Computed values

compound	system	method	remark	result
transformation of NH3 plus Ge(OH)3(OSiH3) into SiH3(OH) plus Ge(OH)3(NH2) under aqueous conditions	1 M undissociated species in pure water, implicit solvent only	ωB97M-V/SMD//B3LYP-D4	checked against only a few measurements	Gibbs free energy of reaction at 25 °C 22.6 kJ/mol; E_el(products) − E_el(reactants) 25.0 kJ/mol
solution-phase reaction HF + Y(OH)2(OYCl2(H2O))(H2O) → YFCl2(H2O) + Y(OH)3(H2O) (H2O solvent)	1 M undissociated species in pure water, implicit solvent only	PBE0-D3(BJ)/SMD//B3LYP-D4	checked against only a few measurements; the continuum hydrates HF too weakly	Gibbs free energy of reaction at 25 °C -18.1 kJ/mol
transformation of HF plus GeHF(SiH3)2 into GeF2(SiH3)2 plus H2 under aqueous conditions	1 M undissociated species in pure water, implicit solvent only	DLPNO-CCSD(T)/CBS//B3LYP-D4 plus ωB97M-V/SMD solvation	checked against only a few measurements; the continuum hydrates HF too weakly	Gibbs free energy of reaction at 25 °C -35.6 kJ/mol
transformation of H2O2 plus Si(OH)(GeH3)2(SiH3) into H2O plus Si(OH)(GeH3)2(OSiH3) under aqueous conditions	1 M undissociated species in pure water, implicit solvent only	DLPNO-CCSD(T)/CBS//B3LYP-D4 plus ωB97M-V/SMD solvation	checked against only a few measurements	Gibbs free energy of reaction at 25 °C -526.8 kJ/mol